DFT results

| crystal | space group | case | method | remark | result |
|---|---|---|---|---|---|
| AlN | F-43m | As on Al's site at the intrinsic stacking fault on (111), charge 0 | r2SCAN (VASP) | not checked against measurements; a lower structure may be missing | segregation energy at the site closest to the fault plane (negative = bound) 0.124 eV; segregation energy at the lowest-energy site near the fault (negative = bound) -0.159 eV; change in the fault energy per 1% of sites (of the Al sites, estimated for a dilute random solution) 0.9 mJ/m² |
| titanium (Ti) | P63/mmc, No. 194 | Al_Ti at the (0001) I2 stacking fault | DFT (r2SCAN) | not checked against measurements; this method probably overstates the magnetism | segregation energy at the site closest to the fault plane (negative = bound) -0.206 eV |
| silver (Ag) | Fm-3m, No. 225 | N interstitial at the (111) coherent twin boundary | RPBE on rescaled r2SCAN geometries (VASP) | not checked against measurements | segregation energy at the lowest-energy site in the fault (negative = bound) -0.082 eV |
| ruthenium aluminide (RuAl) | Pm-3m, No. 221 | W_Ru at the (110) APB, R = 1/2[1-11], after in-plane sliding away from the ideal structure | DFT (r2SCAN) | not checked against measurements; the reference site may not be converged | segregation energy at the site closest to the fault plane (negative = bound) -0.257 eV |
| rhenium (Re) | P63/mmc, No. 194 | (0001) intrinsic stacking fault of type I2 with an F interstitial | RPBE on r2SCAN geometries | not checked against measurements | segregation energy at the lowest-energy site in the fault (negative = bound) -0.876 eV |
| Mg in place of one Si atom 2.6 Å below the Si/Ti-terminated Ti5Si3(0001) surface | - | - | rev-vdW-DF2 | this method missed its lab check on pure metals; run without spin, though it may be magnetic; reference state: run without spin, though it may be magnetic | impurity segregation energy, E(this site) − E(same site type 5.1 Å deep) -0.16 eV |
| carbon (C) | Fd-3m, No. 227 | Al_C at the ISF on the (111) plane, charge state 0, with its electron or hole retained, as under heavy doping | HSE06 on r2SCAN geometries (VASP) | not checked against measurements; the cell has little or no gap | segregation energy at the site closest to the fault plane (negative = bound) -0.680 eV |
| hafnium (Hf) | P63/mmc, No. 194 | Mo_Hf at the (0001) I2 stacking fault | DFT (r2SCAN) | not checked against measurements; a lower structure may be missing | segregation energy at the site closest to the fault plane (negative = bound) -0.160 eV |